Computed values

| crystal | space group | case | method | remark | result | observed |
|---|---|---|---|---|---|---|
| Ho2LuNi2 | C2/m | - | DFT-r2SCAN | 4f moments left out; the magnetic order is undecided | net magnetic moment μ 0.05 μB per atom | - |
| hexagonal tantalum antimonide (TaSb) | P-6m2 | (10-10) surface plane | r2SCAN+rVV10 | - | E<sub>surf</sub> 0.71 J/m² | - |
| Pd3Ga4 | Im-3m | - | DFT-r2SCAN | - | E<sub>form</sub> -0.45 eV per atom | - |
| tetragonal TiRh intermetallic | P4/mmm | - | DFT-r2SCAN | - | E<sub>form</sub> -0.79 eV per atom | TiRh (phase not stated): formation enthalpy -143 kJ/mol, or -0.741 eV/atom (calorimetry at 1400 K, high-temperature mixing calorimetry) |
| tetragonal BaIr<sub>2</sub>SiP | I4mm | - | DFT-r2SCAN | - | E<sub>form</sub> -0.96 eV per atom | - |
| rhombohedral neodymium titanium oxide (Nd<sub>4</sub>Ti<sub>3</sub>O<sub>12</sub>) | R-3 | - | DFT-r2SCAN | - | shear modulus 88 GPa; modulus of elasticity 227 GPa | - |
| rhombohedral potassium yttrium telluride (KYTe<sub>2</sub>) | R-3m | - | r2SCAN+rVV10 | - | V/N 35.0 A^3/atom | - |
| tetragonal tin tantalum oxide (SnTa<sub>2</sub>O<sub>7</sub>) | I-4m2 | - | r2SCAN+rVV10 | - | E<sub>form</sub> -2.72 eV per atom | - |